Simulation summary

Crystal; Case; Theory; Remark; log10 of the high-pressure-limit rate constant (cm³ molecule⁻¹ s⁻¹) at 100 °C; log10 of the high-pressure-limit rate constant (cm³ molecule⁻¹ s⁻¹) at 200 °C; log10 of the high-pressure-limit rate constant (cm³ molecule⁻¹ s⁻¹) at 300 °C; log10 of the high-pressure-limit rate constant (cm³ molecule⁻¹ s⁻¹) at 400 °C
oxidative addition step Ir(acac)(CO)2 (g) + CH3CH2I (g) → Ir(C2H5)(acac)I(CO)2 (g); acac: acetylacetonate; transition-state theory with Eckart tunneling on ωB97M-V//ωB97X-D3(BJ); "this method missed its lab check on rates; may be far slower at low pressure; backside and radical paths weren't searched"; -39.3; -34.2; -30.8; -28.4